DFT results

Calculations on the decomposition of chemisorbed or physisorbed C2H5 to surface-bound CH3CH and H on N/Ti-terminated TiN(100) with rev-vdW-DF2 yield a C-H bond length in the transition state (breaking bond) of 1.84 Å, a ν_imag of the transition state (magnitude, slab frozen) of 562 cm-1, a net Bader charge of the adsorbate at the transition state of -0.12 e and a ΔZPE‡ (forward) of -0.11 eV.
With r2SCAN meta-GGA, we obtain for an O atom (bonded to 1 In, 1 Ga and 1 Zn; 3.79 Å from the defect) at interstitial H (charge -1; as a hydroxyl; nearest metals In at 2.6 Å, Zn at 2.7 Å, In at 2.7 Å, Ga at 3.0 Å and Ga at 3.1 Å) in underdense amorphous InGaZnO4 of density 4.75 g/cm³ (remark: such values missed their lab check; a learned potential made the glass; metals trap two of the electrons, and in HSE06 such forms are almost never as stable as charge +1) a C_Q (e²qQ/h) of ¹⁷O of 4.99 MHz and a ηQ of 0.62.
Calculations on polar orthorhombic (Pca21) HfO2 with Gd on 3.12% of the cation sites and Nb on 3.12% of the cation sites (stress-free, one quasi-random Hf30GdNbO64 cell) with HSE06 hybrid DFT (remark: not checked against measurements) yield a lattice constant a of 5.255 Å, a unit-cell edge b of 5.042 Å and a lattice constant c of 5.071 Å.
With CCSD(T)//ωB97X-D3(BJ), we obtain for the gas-phase dissociation HfClBr3 → HfClBr2 + Br (remark: not checked against measurements) a bond dissociation energy D_0 of 4.50 eV.